Simulation summary

| crystal | space group | case | theory | remark | result |
|---|---|---|---|---|---|
| overall ALD reaction RuO4(g) + 4 CH3OH(g) → Ru(s) + 4 HCHO(g) + 4 H2O(g) | - | - | CCSD(T) with measured sublimation enthalpies | - | ΔrH(298 K) -4.15 eV |
| reaction Si3H8* → SiH3SiH2* + SiH3* on Si-terminated C54-TiSi2(111) precovered with 10.3 Cl per nm² | - | surface cell area 1.36 nm² | rev-vdW-DF2 | this method missed its lab check on clean surfaces' barriers; the surface itself rearranges; the layer rearranges into a lower form than its reference; an adsorbed state may be short-lived; it may split as it lands; the layer has a lower arrangement that the search missed; the saddle has no imaginary mode on a rigid slab; counts from the reactant's rearranged layer; the top may be too high, as its layer is in a higher form than the reactant's; may include a further rebuilding of the surface | intrinsic activation energy of the surface step, from the adsorbed reactant 2.23 eV |
| C1 (CaF2-type) NiSi2 with Cu substituted on Si sites at the Σ11 (113)[1-10] symmetric tilt grain boundary | - | most stable solute configuration, Γ = 1/0.72 atoms/nm² | r2SCAN meta-GGA | - | smallest Cu-Ni spacing around the Cu solute 2.42 Å; smallest Cu-Si spacing around the Cu solute 2.42 Å; Cu solute charge from Bader analysis 0.05 e; Voronoi polyhedral volume of the Cu solute atom 14.0 Å3 |
| monoclinic Hf0.5Zr0.5O2, space group P21/c, doped with aluminum (6.25% of cation sites) and containing 1.56% compensating oxygen vacancies | - | εxx = εyy = +2% referred to the polar phase's (111) plane, this phase's own lowest-energy orientation, one SQS realization, Hf15Zr15Al2O63 | r²SCAN+rVV10 | - | calculated density 7.975 g/cm³; effective polar phonon frequency 328 cm-1 |
| unmodified (-111) face of monoclinic-phase HfO2 | - | ligand transfer O* + NbCl5 → O-NbCl4* + Cl*, which hands Cl to a top Hf atom (originally bonded to 6 O), 1.31 nm² surface cell | rev-vdW-DF2//r²SCAN+rVV10 | not checked against measurements; a higher saddle may lie on the way | Ea from the adsorbed state 0.39 eV; transition-state energy vs. reactants at infinite separation -2.50 eV; reverse barrier 0.53 eV |
| the gas-phase dissociative ionization e⁻ + ZnEt(iPr) → Zn(iPr) + C2H5⁺ + 2 e⁻ | - | - | B2GP-PLYP-D3(BJ)//ωB97X-D3(BJ) | not checked against measurements | thermodynamic threshold (T = 0 K) 10.74 eV |
| gas-phase reaction Pd(MeCp)2 → Pd(MeCp) + MeCp | - | - | ωB97M-V//PBE0-D3(BJ) | not checked against measurements; unsure, as CCSD(T) disagrees; a ground state's spin is unsure | DH_298 (bond dissociation enthalpy) 223.4 kJ mol⁻¹; reaction Gibbs free energy at 298 K and 1 bar 164 kJ mol⁻¹; reaction Gibbs free energy at 500 K and 1 bar 122 kJ mol⁻¹; reaction Gibbs free energy at 700 K and 1 bar 80 kJ mol⁻¹ |
| the gas-phase dissociation ZnEt2(NH3) → ZnEt(NH3) + C2H5 | - | - | ωB97M-V//ωB97X-D3(BJ) | not checked against measurements | D_0 2.91 eV |
| a-InGaZnO4 cooled at a rate of 3 × 10¹² K/s | - | Ga atom (with a share of the trapped electrons; neighbours O at 1.93, 2.03, 2.03 and 2.07 Å; nearest metal Ga at 2.60 Å; 1.21 Å from the defect) at an O vacancy holding one H (charge -1; as H on metal; the missing O was bonded to 1 In, 1 Ga and 2 Zn; nearest metals Ga at 1.2 Å, Ga at 1.7 Å, Ga at 2.8 Å, Zn at 3.0 Å and In at 3.3 Å) | LAK ΔSCF on r²SCAN geometries | not checked against measurements; a learned potential made the glass; it may ionize in a larger cell; metals trap two of the electrons, and in HSE06 such forms are almost never as stable as charge +1; without the cell's charged background, about 0.2 eV higher per unit of positive charge | Ga 2p binding energy relative to the average for gallium in the defect-free film -0.49 eV |
| MeSO3H adsorbed on hydroxylated α-Al2O3(0001), with 15.3 bridging OH per nm² | - | coverage 0.73 × 10¹⁴ cm⁻², molecular state | rev-vdW-DF2//r²SCAN+rVV10 | not checked against measurements; at best metastable, as a reacted form is lower in r2SCAN+rVV10 | adsorption energy E_ads (negative = exothermic) -0.58 eV |
| monoclinic HfZrO4 | Pc, #7 | Co-on-Hf substitution (CoHf), spin magnetic moments of 4 and 3 μB in charge states -1 and -2, respectively | HISS | the host also self-traps holes; from an extrapolated curve; such barriers missed their lab check, and real ones can be far lower | classical hole capture barrier at charge -2 from the configuration coordinate diagram 0.33 eV |
| alpha-GeTe | R3m | As on Ge's site | r²SCAN+rVV10 with HSE06 band edges | a further charge may be stable; this method missed its lab check | most positive stable charge 1 e; q_min (lowest stable charge state) 0.00 e |
| h-BN | P63/mmc, #194 | Li-on-B substitution (LiB) | HSE06 hybrid DFT | - | most positive stable charge 0.00 e; q_min (lowest stable charge state) -2 e |
| the gas-phase dissociative ionization e⁻ + Co(NH2)(chd) → Co(chd) + NH2⁺ + 2 e⁻ | - | chd: 1,3-cyclohexadiene | r²SCAN-D4//ωB97X-D3(BJ) | not checked against measurements; a ground state's spin is unsure | thermodynamic threshold (T = 0 K) 14.56 eV |
| W substitutional at the Hf site of freestanding single-layer 1T-HfS2 | - | - | dielectric-dependent range-separated hybrid r²SCAN | - | equilibrium charge state at midgap 0.00 e; stable charge state, max. 2 e; q_min (stable charge states) -1 e |
| beta-Ga2O3 | - | As-on-O substitution (AsO), charge +2, spin 1/2, on the O site with 3 Ga at a mean 1.91 Å, about C1 symmetry, nucleus: Ga with 4 O at 1.82 to 1.89 Å, 3.06 Å from the atom with the most spin | HSE06 hybrid DFT | this charge is never the stable one | nuclear quadrupole coupling constant (NQCC) of gallium-69 15.1 MHz; nuclear quadrupole coupling asymmetry η 0.32; Voronoi spin population of the atom 0.004 electrons; spin-up minus spin-down s occupation in the atom's PAW sphere -0.001 electrons; p-orbital spin population in the atom's PAW sphere -0.002 electrons |
| w-AlN:Sc with Sc at 41.7% of cation sites | - | zero stress, one Al28Sc20N48 SQS supercell, coherent switching path through the planar layered-hexagonal structure | DFT (PBEsol) | not checked against measurements | energy of the switched state relative to the initial state, with the dopant sites unchanged -2.2 meV per formula unit |
| gas-phase dissociation Ni(MeCp)F → Ni(MeCp) + F | - | - | ωB97M-V//ωB97X-D3(BJ) | not checked against measurements | D_0 5.18 eV |
| the gas-phase dissociative ionization e⁻ + CH2=CMeCOOMe → CH3C(CH2)CO2⁺ (as loosely held pieces) + CH3 + 2 e⁻ | - | parent molecule: methyl methacrylate | r²SCAN-D4//ωB97X-D3(BJ) | - | thermodynamic threshold (T = 0 K) 12.24 eV |
| In substituting for one Al atom at a depth of 1.1 Å in Al-terminated Al3Ta(110) | - | - | BEEF-vdW on rescaled rev-vdW-DF2 geometries | the same calculation in rev-vdW-DF2 missed its lab check on pure metals | formation energy of substitutional In at the Al site relative to InH3(g) − 3/2 H2(g) and Al(s) -1.08 eV; energy of segregation from the corresponding site 4.0 Å deep to this site (negative if favorable) -0.51 eV |
| otherwise H-terminated Si(110) | - | reaction SiH3CH3(g) → SiH3* + CH3* (dissociative adsorption) at two bonded surface atoms (bare Si and bare Si), 1.25 nm² surface cell | transition-state theory on rev-vdW-DF2//r²SCAN+rVV10 | r2SCAN+rVV10 missed its lab check on barriers | common logarithm of the barrier-crossing frequency per free site, in s⁻¹, from the gas at 1 Torr and 400 °C -5.3; common logarithm of the barrier-crossing frequency per free site, in s⁻¹, from the gas at 1 Torr and 600 °C -3.7; common logarithm of the barrier-crossing frequency per free site, in s⁻¹, from the gas at 1 Torr and 800 °C -2.7; common logarithm of the barrier-crossing frequency per free site, in s⁻¹, from the gas at 1 Torr and 1000 °C -1.9; lg(k/s⁻¹), adsorbed state → TS, at 400 °C 2.6; lg(k/s⁻¹), adsorbed state → TS, at 600 °C 4.8 |
| P21/c monoclinic phase of ZrO2 with Sc dopants on 3.12% of cation sites and V co-dopants on 3.12% | - | unstressed, disorder represented by a single Zr30ScVO64 quasirandom cell | DFT-LDA | not checked against measurements | pseudocubic lattice parameter, shortest axis 5.071 Å; pseudocubic lattice parameter bpc, with apc ≤ bpc ≤ cpc 5.167 Å; long-axis lattice parameter of the pseudocubic cell 5.232 Å |
| fluorine substituting for oxygen in amorphous indium gallium zinc oxide (In:Ga:Zn = 1:3:2) | - | charge -1, as a fluoride ion, with two electrons trapped near it, with F bonded to Zn at 2.17 Å, In at 2.18 Å, Ga at 2.22 Å | r2SCAN meta-GGA | a learned potential made the glass; the ion has left its site, so it's more like an interstitial near a neutral vacancy | highest defect-mode frequency in the harmonic, fixed-host approximation 366 cm-1; Bader effective charge of that F -0.80 e |
| amorphous In-Ga-Zn oxide (In:Ga:Zn = 2:3:1) | - | Ga atom (neighbours O at 1.84, 1.90 and 1.91 Å; H at 1.53 Å; nearest metal Ga at 2.87 Å; 1.53 Å from the defect) at an O vacancy holding one H (charge -1; as H on metal; the missing O was bonded to 1 In, 2 Ga and 1 Zn; nearest metals Zn at 1.5 Å, Ga at 1.8 Å, Ga at 2.1 Å, Zn at 2.6 Å and In at 3.6 Å) | r²SCAN ΔSCF | not checked against measurements; a learned potential made the glass; metals trap two of the electrons, and in HSE06 such forms are almost never as stable as charge +1; without the cell's charged background, about 0.2 eV higher per unit of positive charge | Ga 2p binding energy relative to the average for gallium in the defect-free film -0.02 eV |
| SrAu3Ge | P4/nmm | r2SCAN structure | HSE06 hybrid DFT | - | G/A (ballistic) across (001) 0.570 ×10¹⁵ S/m²; G/A (ballistic) across (100) 0.495 ×10¹⁵ S/m²; G/A (ballistic) across (110) 0.424 ×10¹⁵ S/m²; G/A (ballistic) across (101) 0.585 ×10¹⁵ S/m²; G/A (ballistic) across (111) 0.546 ×10¹⁵ S/m² |
| the gas-phase protolysis WCl6 + HI → WCl5I + HCl | - | - | CCSD(T)//ωB97X-D3(BJ) | the same calculation in ωB97M-V missed its lab check on transition metals' reaction enthalpies | reaction enthalpy ΔHr (298 K) 1.8 kJ mol⁻¹ |
| (10-10)-cut slab of B4 (wurtzite, P63mc) ZnO with 6 cationic layers and vacuum on both sides | - | (2×1) surface cell of 34 Å², 2 HF adsorbed per side | r²SCAN+rVV10 | not checked against measurements | mean nearest-neighbor cation–anion distance in cation layer 1 from the surface (two-face average) 1.965 Å; mean nearest-neighbor cation–anion distance in cation layer 2 from the surface (two-face average) 1.970 Å; mean nearest-neighbor cation–anion distance in cation layer 3 from the surface (two-face average) 1.970 Å |
| the gas-phase abstraction WOF4 + CH3 → WOF3 + CH3F | - | - | PW6B95-D3(BJ)//ωB97X-D3(BJ) | the same calculation in ωB97M-V missed its lab check on activation energies; strong spin-orbit coupling is left out | enthalpy of the doublet transition state relative to the separated reactants at 298 K 71.7 kJ mol⁻¹ |
| the reaction Al(CH2CHCH2)(C2H5)* → Al(CH2CHCH2)* + C2H5* on Al/Rh-terminated RhAl(110) | - | - | r²SCAN+rVV10//rev-vdW-DF2 | this method puts whole depositions too far uphill; a bond is so stretched that an adsorbate may be little more than its pieces | ΔE_rxn (species adsorbed separately) 0.69 eV |
| gas-phase ion-pair formation e⁻ + W(OMe)3 → W(OMe)2⁺ + OCH3⁻ + e⁻ | - | - | B2GP-PLYP-D3(BJ)//ωB97X-D3(BJ) | not checked against measurements | thermodynamic threshold (T = 0 K) 8.70 eV |
| a-SiN:H with 20 at.% H (Si44N62H26 model) | - | reaction Si-N + CH3OH → Si-OCH3 + H-N of one molecule with one Si-N bond, reaction at one typical 1.76 Å bond, where the attacked Si has 4 N ligands and the departing N binds 1 H and 2 Si at 103° and 121° to that bond | transition-state theory on r²SCAN+rVV10 | not checked against measurements; the glass is a bond-switching model; other bonds change too; includes the molecule's move from another atom, where it may react more easily; the attacked bond doesn't fully break; no tunnelling or back reaction | decadic logarithm of the kinetic prefactor in s⁻¹ with the zero-point vibrational term at 25 °C 13.4; log₁₀ of the elementary-step rate constant in s⁻¹ once the molecule has reached the bond, at 400 °C -0.1; decadic logarithm of the kinetic prefactor in s⁻¹ with the zero-point vibrational term at 400 °C 12.9; log₁₀ of the elementary-step rate constant in s⁻¹ once the molecule has reached the bond, at 900 °C 5.3; decadic logarithm of the kinetic prefactor in s⁻¹ with the zero-point vibrational term at 900 °C 12.7 |
| polar orthorhombic (Pca21) Hf0.5Zr0.5O2 with Ba on 3.12% of the cation sites and compensating vacancies on 1.56% of the O sites | - | unstressed, disorder represented by a single Zr16Hf15BaO63 quasirandom cell | DFT-LDA | not checked against measurements | B_VRH 213 GPa; Hill shear modulus, GH 107 GPa |